First-principles data

Compound & System & Functional & Energy relative to the unstrained cell [meV/atom] & Mean in-plane stress, positive in tension [N/m] \\
\hline
WSSe & sheet, +2.4% biaxial strain in its plane & WC & 16.76 & 3.656 \\